DFT results

Calculations on DyCrTeO6 (P-31c) (at 600 K) with r2SCAN+U yield a phononic part of the thermal conductivity of 5.6 W/(m K), a κL (isotopically pure) of 5.6 W/(m K), a lattice thermal conductivity κL for 100 nm grains of 4.2 W/(m K), a thermal diffusivity α (lattice only) of 1.8 mm²/s, an isochoric heat capacity per unit volume of 3.09 MJ/(m³ K) and an anharmonic phonon line width in % of frequency (heat-capacity-weighted average) of 1.8.